Calculated properties

[DFT-r2SCAN] GdS2 (P21/c), (001) surface, 11.6 Å film: net magnetic moment μ = 2.33 Bohr magnetons per atom
[HSE12s] (100) FeCoPt surface (I4mm), 5.3 Å slab: work function φ = 4.48 eV
[r2SCAN+SOC] HfTi2NbN4 (Cmmm), Se substituting for N (next to 2 Hf, 2 Nb and 2 Ti), 1 in 16: density of states N(E) averaged over approximately EF ± 0.4 eV = 0.355 states/eV per atom
[DFT-HSE06] chalcopyrite MgSiP2 (I-42d), Zr substituting for Mg, 1 in 10 (remark: doubtful: it includes the strain energy of another functional's geometry): substitution energy = 1.37 eV
[optPBE-vdW] (100) Pb3Sn2SSe4 surface (I4/mmm), 8.5 Å slab (remark: doubtful: it includes the strain energy of another functional's geometry): surface formation energy = 0.36 J/m²
[EV93] Sc2FeAl4Ge2 (I4/mmm): density of states N(E) averaged over approximately EF ± 0.2 eV = 0.445 states/eV per atom
[SG4] ordered CdS0.75Te0.25 (P-4m2), neutral vacancy on the tellurium sublattice, vs. pure elements, 32 atoms/cell: defect formation enthalpy ΔHf = 2.26 eV
[WC] CsRbPdH4 (P-4n2): CBM effective mass = 1.13 m_e
[HISS] Si6GeSn5 (Cm): density of states N(E) averaged over approximately EF ± 0.4 eV = 0.048 states/eV per atom
[DFT-HSE06] ordered Mg0.25Cd0.75Te0.75Se0.25 (R3m): Voigt–Reuss–Hill shear modulus = 14.87 GPa, E_VRH = 39.85 GPa, enthalpy of mixing ΔH_mix from the P-43m end members MgCd3Te4 and MgCd3Se4 = 11.03 meV per atom, Poisson's ratio from the Hill-averaged bulk and shear moduli = 0.340, longitudinal wave speed cL in a polycrystal = 3.447 km s⁻¹, aggregate shear-wave velocity VS = 1.698 km s⁻¹
[r2SCAN+D3(BJ)] GeSeS (Pc): average volume per atom = 26.1 Å^3/atom
[r2SCAN+D3(BJ)] ordered PtS0.8Se0.6Te0.6 (P3m1), neutral tellurium-on-sulfur antisite defect (site 3 of 4), 45-atom host supercell: density of states N(E) averaged over approximately EF ± 0.4 eV = 0.254 states/eV per atom
[DFT-HSE06] (100) SrZn2GeSi surface (I4mm), 8.7 Å slab (remark: doubtful: it includes the strain energy of another functional's geometry): surface formation energy = 0.82 J/m²
[PET-OMat-S (machine-learned potential)] RhCo4Al5 (P4/mmm), Ir substituting for Rh, 1 in 4: substitution energy = 0.21 eV
[PBEsol+D3] Ag3PSe4 (Pmn21): calculated energy band gap = 0.35 eV
[DFT (LDA)] (110) MnRh2Ga surface (Fm-3m), 8.4 Å slab (remark: doubtful: it includes the strain energy of another functional's geometry): surface formation energy = 2.46 J/m²
[DFT-r2SCAN] Hf4NbC5 (C2/m), neutral vacancy on the hafnium sublattice (site 1 of 2), vs. pure elements, 30 atoms/cell: defect formation enthalpy ΔHf = 9.55 eV
[r2SCAN+D3(BJ)] Hg5ZnS6 (P3m1), Ag substituting for Hg (site 2 of 5), 1 in 20: substitution energy = 0.74 eV
[vdW-DF2] MgYSc2O (P4/mmm), neutral native scandium interstitial, 30-atom host supercell: density of states N(E) averaged over approximately EF ± 0.4 eV = 0.851 states/eV per atom
[DFT-PBEsol] SrScCuSSe2 (Cmcm): average volume per atom = 20.8 Å^3/atom
[DFT (LDA)] Ca2Zn3Ga4Al (P-4m2), neutral vacancy on the zinc sublattice (5-fold site), vs. pure elements, 40 atoms/cell (remark: doubtful: it includes the strain energy of another functional's geometry): defect formation enthalpy ΔHf = 1.12 eV
[HSE12] (110) β-Co2P2O7 surface, 5.0 Å slab (remark: doubtful: it includes the strain energy of another functional's geometry): surface formation energy = 0.51 J/m²
[DFT-PBEsol] (100) PbSn4S5 surface (I4), 4.6 Å slab: VBM depth below vacuum = 4.39 eV
[DFT-HSE06] (11-20) Ti2PdN surface (R-3m), 5.9 Å slab: calculated energy band gap = 0.00 eV